Simulation summary

Q: What does DD-r2SCAN give for a Mg–Si defect pair (Mg_Ga–Si_Ga) in zincblende gallium monoarsenide (in its lowest form at each charge)?
A: The lowest eigenvalue of the elastic dipole tensor in charge state 0 (positive for lattice expansion) is 1.4 eV, the middle principal value of the elastic dipole tensor Pij at q = 0 (positive = expands the crystal) is 1.8 eV and the P1 in the 0 charge state (elastic dipole principal values ordered P1 ≥ P2 ≥ P3, positive for dilatation of the crystal) is 2.2 eV.

Q: What does LAK on r2SCAN geometries give for an O atom (bonded to 2 In, 1 Ga and 1 Zn; to 1 In, 1 Ga and 1 Zn without the defect; 2.87 Å from the defect) at an O vacancy (charge +2; the missing O was bonded to 3 In and 1 Zn; nearest metals In at 2.3 Å, In at 2.3 Å, In at 2.4 Å, Zn at 2.8 Å and Zn at 3.3 Å) in amorphous indium gallium zinc oxide with an atomic ratio of In:Ga:Zn = 2:1:3 (remark: such values missed their lab check; a learned potential made the glass)?
A: The oxygen-17 quadrupolar coupling C_Q is -3.24 MHz.

Q: What does LC-ωPBE-D3(BJ)/SMD//B3LYP-D4 give for the aqueous cleavage of the Si-N bond of SiF3-NHSi(NH2)3 (a cluster model of silicon nitride) by water (3 further explicit waters, in pure water, associative path) (remark: this method missed its lab check; in ωB97M-V/SMD it lies below a neighboring minimum, so is no barrier from that side)?
A: The ΔG(separated reactants → TS2) at 25 °C (H transfer) is 3.1 kJ/mol.

Q: What does LAK on r2SCAN geometries give for a Ga atom (bonded to 4 O; 3.99 Å from the defect) at interstitial H (charge +1; as a hydroxyl; nearest metals Ga at 2.6 Å, In at 2.7 Å, In at 2.7 Å, Zn at 3.2 Å and Ga at 3.2 Å) in amorphous indium gallium zinc oxide with an atomic ratio of In:Ga:Zn = 2:3:1 (remark: such values missed their lab check; a learned potential made the glass; includes a lasting rearrangement of the glass)?
A: The ⁷¹Ga QCC (C_Q) is -11.7 MHz.

Q: What does LDA on r2SCAN+rVV10 geometries give for the Cu(111)/wz-Al₀.₈₆B₀.₁₄N(0001)/Cu(111) heterostructure under short-circuit conditions (8 cation planes thick, ordered alloy with zigzag chains of the rarer cation, fcc Cu strained to fit the film, abrupt single-domain model) (remark: not checked against measurements; the electrode is strained by up to 6.1%)?
A: The Ez in the film (+z along the out-of-plane polarization) is -3.5 MV/cm.

Task: estimate the r2SCAN+rVV10 result for the reaction Si-O + HCl → Si-Cl + H-O of one molecule with one Si-O bond in vitreous HfSiO₄ (at one 1.61 Å bond picked for a low transition state, with the attacked Si bonded to 4 O, and the leaving O to 1 Si and 1 Hf at an angle of 109° to the bond, in the product) (remark: a learned potential made the glass; other bonds change too; the molecule splits at another bond first; the attacked bond doesn't fully break).
Answer: r(Si_attacked–O_leaving) 1.79 Å, interatomic distance from the attacked Si center to the Cl of the reacting molecule 2.17 Å, distance of the transferred hydrogen atom from the molecule's chlorine atom 3.13 Å and O(leaving)–H(transferred) distance 0.98 Å

Q: What does r²SCAN give for an O atom (bonded to 2 Ga and 1 Zn; 3.91 Å from the defect) at an O vacancy with one H 3.9 Å away (charge -1; as H on metal; the missing O was bonded to 1 Ga and 3 Zn; the metals nearest to the vacant site are Ga at 1.6 Å, Zn at 1.6 Å, Ga at 2.0 Å, Ga at 3.2 Å and Ga at 3.3 Å) in amorphous indium gallium zinc oxide with an atomic ratio of In:Ga:Zn = 1:3:2 (remark: such values missed their lab check; a learned potential made the glass; it may ionize in a larger cell; metals trap two of the electrons, and in HSE06 such forms are almost never as stable as charge +1)?
A: The oxygen-17 quadrupolar coupling C_Q is 5.95 MHz and the EFG tensor asymmetry is 0.81.

Q: What does r2SCAN+rVV10 with HSE06 band edges give for Gd on Zn's site in MgZnSe2 in P-4m2 (an ordered alloy) (remark: this method missed its lab check)?
A: The highest stable defect charge state is 1 e and the lowest stable charge state is 0.00 e.

Q: What does HSE06 on r2SCAN geometries give for an In atom (bonded to 5 O; to 6 O without the defect; 2.36 Å from the defect) at an O vacancy (charge +2; the missing O was bonded to 4 In; nearest metals In at 2.2 Å, In at 2.4 Å, In at 2.7 Å, In at 2.7 Å and In at 3.3 Å) in amorphous indium gallium oxide with an atomic In:Ga ratio of 3:1 (remark: such values missed their lab check, which had only other elements; a learned potential made the glass; includes a lasting rearrangement of the glass)?
A: The C_Q(¹¹⁵In) is 299 MHz.

Q: What does transition-state theory on r2SCAN+rVV10 with PBEsol's prefactor give for a single Cu adatom on Co(1 ML, pseudomorphic)/Ru(0001) (remark: not checked against measurements; a lower site may have been missed; the program warned about an electronic state; the added element's arrangement is assumed; only a scale, as the barrier is under 3 kT)?
A: The single-path hopping rate in the most favorable direction at 250 °C is 2.4e+11 s⁻¹ and the single-path hopping rate in the most favorable direction at 400 °C is 4e+11 s⁻¹.

Task: estimate the DFT-LDA result for a bilayer of BiTeI (Te-Bi-I from the bottom) on BiTeI (I-Bi-Te from the bottom) sliding from AcB CaB to AcB AbC stacking (sites lettered from the bottom, anions in capitals) (remark: not checked against measurements).
Answer: in-plane lattice parameter a constrained to the monolayer value 4.281 Å, change in the vacuum-to-vacuum electric potential difference, top minus bottom 124.3 mV, half the magnitude of the change in 2D out-of-plane polarization on switching 0.550 pC/m, sliding energy barrier 36.59 meV per unit cell, interlayer slip barrier per unit interface area 2.305 meV/Å^2 and peak shear stress between the layers 486 MPa

Task: estimate the LC-ωPBE-D3(BJ)/SMD//B3LYP-D4 result for the aqueous cleavage of the Ta-O bond of TaO(OH)2-OTaO(OH)2 (a cluster model of Ta2O5) by acetic acid (3 further explicit waters, etchant at 1 mol/L, an alternative to the lowest path found, a path on which the metal first binds the new group) (remark: this method missed its lab check; the metal has fewer neighbors than in many solids, so may react far more easily than its film; the metal may hold too few waters; ωB97M-V's barriers on metals are below measured ones; forms with a further bridge, which can be much lower, were left out).
Answer: Δ‡G at 25 °C (greatest increase from the reactants or any preceding local minimum) 54.5 kJ/mol

Q: What does CCSD(T)//ωB97X-D3(BJ) give for the gas-phase conversion of Rh(OH)₂F₄ to Rh(OH)₃F₃ via protonolysis by H₂O with release of HF (remark: the same calculation in ωB97M-V missed its lab check on transition metals' reaction enthalpies; a large T1 diagnostic)?
A: The heat of reaction ΔH at 298 K is -25.1 kJ/mol.

Task: estimate the DD-PBE0 on HSE06 geometries result for Si on C's site next to vanadium (V, which isn't a vacancy) on Si's site in 4H-SiC in P63mc (4H polytype, charge -1, spin 1, on the quasi-cubic site of C and the quasi-cubic site of Si, about C3v symmetry, nucleus: Si with 4 C at 1.84 to 1.89 Å, 3.18 Å from the atom with the most spin, mean of 6 alike) (remark: the isotropic part lacks core polarization).
Answer: isotropic part of the ²⁹Si hyperfine tensor -7.94 MHz and A_dip(²⁹Si) (A∥ = A_iso + 2A_dip) -0.62 MHz

Q: What does r2SCAN+rVV10 give for a loss peak (mostly the O-H stretch of weakly hydrogen-bonded OH bonded to Si; the lower in wavenumber of 2 such) in the infrared difference spectrum (after less before, reacting groups only, field normal to the surface, 20 cm-1 line width) of the step O-H* + Hf(OiPr)4 → O-Hf(OiPr)3* + iPrOH on Q³ α-cristobalite SiO₂(101) surface (4.9 SiOH nm⁻²) (1.6 nm² cell) (remark: not checked against measurements; the product may have lower forms)?
A: The per-cell reduction in infrared intensity IIR, from peak height as a single-line equivalent is 47 km/mol.

Task: estimate the r2SCAN+rVV10 result for the reaction In-O + NH3 → In-NH2 + H-O of one molecule with one In-O bond in amorphous In2O3 (at one 2.1 Å bond picked for a low transition state, with the attacked In bonded to 5 O, and the leaving O to 4 In at angles of 109°, 122° and 123° to the bond) (remark: this method missed its lab check on reaction energies; a learned potential made the glass; other bonds change too; the search is unsure in glasses with a metal; includes a lasting rearrangement of the glass).
Answer: ΔrG at 25 °C and gas partial pressures of 1 bar each 1.18 eV, ΔrG at 400 °C and gas partial pressures of 1 bar each 1.84 eV and ΔrG at 900 °C and gas partial pressures of 1 bar each 2.68 eV

Task: estimate the GGA-PBEsol result for C at the Σ3 (110) twist grain boundary in bcc W (1.17 solute atoms per nm²) (remark: the same calculation in r2SCAN missed its lab check).
Answer: segregation energy at the most stable site, relative to the most stable site in bulk W (negative = bound) -1.57 eV

Q: What does harmonic transition-state theory on rev-vdW-DF2 give for the reaction Ni(iPr-amd)2* → Ni(iPr-amd)* + iPr-amd* on Ni/Si-terminated NiSi(111) precovered with 2.6 Si per nm² (1.54 nm² cell, iPr-amd: N,N'-diisopropylacetamidinate) (remark: this method missed its lab check on clean surfaces' barriers; the path may rise further; only an estimate, as no saddle converged; may be too fast, as any rise to the separated fragments isn't counted)?
A: The log10 of the reactive sticking coefficient at 300 °C is 0.0.

Task: estimate the r²SCAN result for a Zn atom (neighbours O at 1.91, 1.98 and 2.05 Å; H at 1.62 Å; nearest metal Zn at 2.76 Å; 1.62 Å from the defect) at an O vacancy with one H 2.6 Å away (charge -1; as H on metal; the missing O was bonded to 2 In and 2 Zn; the metals nearest to the vacant site are In at 1.6 Å, In at 2.0 Å, Zn at 2.2 Å, Zn at 2.3 Å and Ga at 3.4 Å) in a-InGaZnO₄ (low density, 5.24 g/cc) (remark: not checked against measurements; a learned potential made the glass; metals trap two of the electrons, and in HSE06 such forms are almost never as stable as charge +1; without the cell's charged background, about 0.2 eV higher per unit of positive charge; with the core hole its sign may differ).
Answer: initial-state Zn 1s binding energy relative to the average for zinc in the defect-free film 0.28 eV and Zn 1s binding energy shift in the initial-state approximation, relative to the same atom without the defect 0.35 eV

Q: What does GGA-PBEsol give for the band of the antisymmetric La-O stretch of O bonded to three La and Mo (mixed with the bend of OH bonded to three La; skeletal bend at Mo bonded to Cl and four O; one mode per cell) at the reacting site after the step O-H* + MoO2Cl2 → O-MoO2Cl* + HCl on hydroxylated (0001) surface of hexagonal La₂O₃ with 10.0 OH groups per square nanometer (1.2 nm² cell) (remark: one of several forms of this termination; the product may have lower forms)?
A: The mean length of the bonds involved in the stretch is 2.586 Å.

Task: estimate the r²SCAN result for an O atom (bonded to 2 Ga and 2 Zn; 2.63 Å from the defect) at an O vacancy with one H 2.4 Å away (charge -1; as H on metal; the missing O was bonded to 2 Ga and 1 Zn; the metals nearest to the vacant site are Ga at 1.5 Å, Zn at 1.7 Å, Ga at 2.1 Å, Ga at 2.6 Å and Ga at 2.9 Å) in amorphous gallium zinc oxide with an atomic Ga:Zn ratio of 5:1 (remark: such values missed their lab check; a learned potential made the glass; metals trap two of the electrons).
Answer: oxygen-17 quadrupolar coupling C_Q -3.51 MHz and EFG tensor asymmetry 0.53

Q: What does LAK on r2SCAN geometries give for an O atom (bonded to 1 In and 3 Zn; 3.15 Å from the defect) at an O vacancy (charge 0; the missing O was bonded to 1 In and 3 Zn; nearest metals In at 1.9 Å, Zn at 2.0 Å, Zn at 2.3 Å, Zn at 2.4 Å and In at 2.9 Å) in amorphous In-Zn oxide (In:Zn = 1:1) (remark: such values missed their lab check; a learned potential made the glass; it may ionize in a larger cell)?
A: The oxygen-17 quadrupolar coupling C_Q is -1.51 MHz.

Q: What does r²SCAN give for RuSi in Pm-3m (in shear on (112) along [-1-11], other stresses relaxed)?
A: The modulus of rigidity at low strain is 128 GPa.

Task: estimate the ωB97M-V/SMD//B3LYP-D4 result for the intermediate of the TaO(OH)₂-OTaO(OH)₂ + NH₃ reaction (Ta₂O₅ cluster model, Ta–O cleavage, in water) (3 further explicit waters, etchant at 1 mol/L, a path on which the metal first binds the new group; at this point: with the bond whole and a new group other than water on the metal).
Answer: Ta-O Wiberg bond order (bond to the leaving group) 0.52

Q: What does HSE06-D3(BJ)//r2SCAN+rVV10 give for the reaction Ag* + Cl* + HCOOH(g) → Ag(HCOO)* + HCl(g) at a top Ag atom (originally bonded to 4 Cl) on AgCl(100) slab (1.81 nm² cell) (remark: not checked against measurements; the whole slab distorted, so it may not be the real surface)?
A: The ligand uptake energy (negative = exothermic) is 0.99 eV.

Task: estimate the r2SCAN+rVV10 result for an isolated slab with 8 metal-atom layers built from bulk P42/nmc HfO₂ in the (112) orientation (indexed on a 3.6 × 3.6 × 5.2 Å cell, with 1 NH3 taken up on each face per 36 Å² cell) (remark: not checked against measurements; it may have no barrier to the lower form; sensitive to the arrangement of H; only metastable).
Answer: average bond length of 1-fold cation-coordinated NH₂ at the termination with the higher vacuum level 2.07 Å, average net Bader charge of NH₂ with 1 cation neighbor at the higher-vacuum-level surface -0.58 e, average metal–oxygen bond distance for O bonded to 3 cations on the side with the higher vacuum level 2.09 Å, avg. O Bader charge (bound to 3 cations, higher-E_vac face) -1.30 e, average bond length of 1-fold cation-coordinated OH at the termination with the higher vacuum level 1.94 Å and average net Bader charge of OH with 1 cation neighbor at the higher-vacuum-level surface -0.65 e

Q: What does r2SCAN + one-dimensional multiphonon theory with HSE06 coupling give for Cu on Zn's site next to a vacancy of Zn in wurtzite ZnO in P63mc (net spin 3 μB at charge 0 and 2 μB at charge -1) (remark: near or past the s-wave limit, so it only shows fast capture; such values missed their lab check badly, and real capture can be far faster)?
A: The direct multiphonon hole capture cross-section at room temperature, charge state -1 is 1.8e-13 cm².

Q: What does r2SCAN+rVV10 give for CoCp(CO)2 adsorbed on GaN(0001), with NH2 on three in four of the top Ga atoms and NH3 on the rest (coverage 0.95 per nm², intact) (remark: not checked against measurements; the slab has an unscreened polarization field)?
A: The adsorption energy (negative if bound) is -0.63 eV.

Q: What does PBEsol on r2SCAN geometries give for an added Ga atom in a-WO₃ (charge +3, Fermi level at mid-gap, mean over cells' lowest sites) (remark: not checked against measurements; a learned potential made the glass; the glass settled further in some cells)?
A: The solution energy referenced to bulk Ga is -4.60 eV and the solution energy with a gas-phase Ga atom as reference is -7.67 eV.

Q: What does HSE06 (partly with r2SCAN force constants) + T-matrix and Boltzmann transport give for a Rh dopant on a Ge site in zincblende Ge₀.₅Si₀.₅ (ordered model, neutral, 1 unpaired electron, 1e20 defects/cm³) (remark: the same calculation in r2SCAN missed its lab check; leaves out scattering by the defect's spin or reorientation; rough, as its electronic state depends on the k-points; the real, disordered material conducts heat much less well)?
A: The lattice thermal conductivity κL at 200 K is 35.7 W/(m K), the lattice thermal conductivity κL at 400 K is 26.3 W/(m K) and the lattice thermal conductivity κL at 600 K is 21.5 W/(m K).

Task: estimate the r2SCAN+rVV10 result for a free-standing (10-10) film of 3 cation layers cut from α (corundum, R-3c) Ga2O3 (indexed on a 5.0 × 5.0 × 13.4 Å cell, bare) (remark: not checked against measurements; the film left that phase as it relaxed, and what it became depends on the search).
Answer: mean M–(μ_2-O) bond distance on the face with the lower vacuum energy level 1.80 Å, Bader charge averaged over O sites bound to 2 cations on the face of lower vacuum level -1.21 e, mean M–(μ_3-O) bond distance on the face with the lower vacuum energy level 1.91 Å, Bader charge averaged over O sites bound to 3 cations on the face of lower vacuum level -1.28 e, mean M–(μ_4-O) bond distance on the face with the lower vacuum energy level 1.99 Å and Bader charge averaged over O sites bound to 4 cations on the face of lower vacuum level -1.32 e

Task: estimate the DD-RSH-CAM result for a Pb dopant on a Mg site in ordered Mg₀.₁₂₅Zn₀.₈₇₅Se in F4̄3m (an ordered alloy) (remark: spin-orbit coupling matters here, and is left out).
Answer: E(+1/+2) - E_VBM 1.01 eV, E_CBM - E(+1/+2) 2.19 eV, E(0/+1) - E_VBM 1.53 eV and E_CBM - E(0/+1) 1.67 eV